[DFT-PBEsol] Al1 Ga2 N4 Y1 (Pm, no. 6): harmonic mean of the directional hole effective masses = 2.829 m_e
[MACE-MPA-0+D3(BJ) (machine-learned potential)] alpha-MgCl2 (R-3m), +2.4% biaxial strain in the (0001) plane: strain-induced change in total energy = 7.092 meV per atom, average of the two in-plane principal stresses (tension taken as positive) = 2.055 GPa
[PET-MAD-S 1.6 (machine-learned potential)] wurtzite MgO (P63mc): polycrystalline shear modulus in the Voigt-Reuss-Hill approximation = 43.99 GPa, polycrystalline Young's modulus (Hill) = 117.0 GPa, elastic constant C11 = 196.3 GPa, elastic constant C12 = 100.8 GPa, elastic constant C13 = 97.53 GPa, elastic constant C33 = 109.9 GPa; vs observed: MgO (Fm-3m): shear modulus = 132 GPa (298 K); MgO (cubic, Fm-3m): Young's modulus = 320 GPa
[WC] ordered Sr0.5Ca0.5RuO3 (Imm2, no. 44): net magnetic moment μ = 0.4 Bohr magnetons per atom
[DFT-PBEsol] ordered Cd0.5Zn0.5Ga2O4 (F-43m, no. 216): lowest zone-center optical phonon frequency (negative if imaginary) = 125.7 cm^-1, ε∞ (isotropic average) = 4.389, static refractive index n(0) averaged over directions = 2.095, birefringence (ne − no) = 0.000
[MS2] Nb2Cd3Bi4 (P-43m): DOS within ~0.2 eV of EF = 0.802 states/eV per atom
[LAK] As2 Mg1 Sn1 (Ima2, no. 46) (remark: doubtful: it includes the strain energy of another functional's geometry): formation energy per atom = 0.1 eV atom⁻¹
[SevenNet-l3i5 (machine-learned potential)] Ag2 C1 Mg2 O1 (R3m, no. 160), -0.8% (0001) biaxial strain: strain-induced change in total energy = 0.797 meV per atom, average of the two in-plane principal stresses (tension taken as positive) = -0.998 GPa